## Zr3NbC4 in Pm-3m
r2SCAN results
electronic DOS at the Fermi energy normalised by its fuller-side mean: 0.677
average electronic DOS on the fuller side of E_F: 0.32 per eV per atom